Computed values

Task: estimate the Meep, on r2SCAN with the gap of HSE06 result for CsGeS$_5$Ta [P-1].
Answer: flat-lens zone efficiency at λ = 532 nm 18.9 %

Task: estimate the Meep, on r2SCAN+rVV10 with the gap of HSE06 result for Cs$_2$O$_4$W [Pnma].
Answer: flat-lens zone efficiency at λ = 532 nm 15.3 %

Q: What does Meep, on r2SCAN with the gap of HSE06 give for LaTiSbO6 [P312]?
A: The flat-lens zone efficiency at λ = 532 nm is 27.2 %.

Q: What does Meep, on r2SCAN with the gap of HSE06 give for CaBi4O9 [P2/c]?
A: The flat-lens zone efficiency at λ = 532 nm is 61.6 %.

Task: estimate the Meep, on r2SCAN with the gap of HSE06 result for As$_2$GeK$_2$ [Ibam].
Answer: flat-lens zone efficiency at λ = 532 nm 18.4 %

Q: What does Meep, on r2SCAN with the gap of HSE06 give for ordered Ba$_{0.875}$Sr$_{0.125}$TiO$_3$ [I4mm]?
A: The flat-lens zone efficiency at λ = 532 nm is 45 %.

Task: estimate the Meep, on r2SCAN with the gap of HSE06 result for ordered In$_{1.5}$Ga$_{0.5}$O$_3$ [R-3].
Answer: flat-lens zone efficiency at λ = 532 nm 27.2 %

Task: estimate the Meep, on r2SCAN+rVV10 with the gap of HSE06 result for B$_2$BaO$_7$Sb$_2$ [P6$_3$/m].
Answer: flat-lens zone efficiency at λ = 532 nm 29.8 %

Task: estimate the Meep, on r2SCAN with the gap of HSE06 result for Cs2Li2TiO4 [P-1].
Answer: flat-lens zone efficiency at λ = 532 nm 17.3 %

Q: What does Meep, on r2SCAN with the gap of HSE06 give for Ba$_3$OSb$_2$ [Pbam]?
A: The flat-lens zone efficiency at λ = 532 nm is 19 %.

Q: What does Meep, on r2SCAN+rVV10 with the gap of HSE06 give for scheelite-type AgO$_4$Re?
A: The flat-lens zone efficiency at λ = 532 nm is 48.1 %.

Task: estimate the Meep, on r2SCAN with the gap of HSE06 result for BaSr2Ti2O7 [I4/mmm].
Answer: flat-lens zone efficiency at λ = 532 nm 39.9 %

Task: estimate the Meep, on r2SCAN with the gap of HSE06 result for ZrMo2O8 [C2/c].
Answer: flat-lens zone efficiency at λ = 532 nm 42.4 %

Q: What does Meep, on r2SCAN with the gap of HSE06 give for Pb2ZrTiO6 [P4mm]?
A: The flat-lens zone efficiency at λ = 532 nm is 56.9 %.

Task: estimate the Meep, on r2SCAN with the gap of HSE06 result for CaOSZn [P6$_3$mc].
Answer: flat-lens zone efficiency at λ = 532 nm 35.3 %

Task: estimate the Meep, on r2SCAN with the gap of HSE06 result for Ba2GeS4 [Pnma].
Answer: flat-lens zone efficiency at λ = 532 nm 46.7 %

Q: What does Meep, on r2SCAN+rVV10 with the gap of HSE06 give for B$_2$BaBi$_2$O$_7$ [P6$_3$/m]?
A: The flat-lens zone efficiency at λ = 532 nm is 37.7 %.

Task: estimate the Meep, on r2SCAN+rVV10 with the gap of HSE06 result for Ca$_2$O$_4$Pb [Pbam].
Answer: flat-lens zone efficiency at λ = 532 nm 33.4 %

Task: estimate the Meep, on r2SCAN with the gap of HSE06 result for Ca3Al2N4 [C2/c].
Answer: flat-lens zone efficiency at λ = 532 nm 41.6 %

Q: What does Meep, on r2SCAN with the gap of HSE06 give for Ag$_4$Ge$_2$HgS$_7$ [Cc]?
A: The flat-lens zone efficiency at λ = 532 nm is 25.7 %.

Q: What does Meep, on r2SCAN with the gap of HSE06 give for In$_2$O$_9$Sc$_4$ [P-3c1]?
A: The flat-lens zone efficiency at λ = 532 nm is 28 %.

Q: What does Meep, on r2SCAN with the gap of HSE06 give for ordered BaHf$_{0.75}$Ti$_{0.25}$O$_3$ [P4/mmm]?
A: The flat-lens zone efficiency at λ = 532 nm is 33.6 %.

Q: What does an index that was given by hand give for AuGe$_4$K$_3$ [Pmmn] (gap: HSE06, wavelength: 532, pitch: 239, height: 266) (remark: with an index that was given by hand)?
A: The flat-lens zone efficiency at λ = 532 nm is 16.6 %, the film n at 532 nm is 2.72 and the k (film, λ = 532 nm) is 0.58.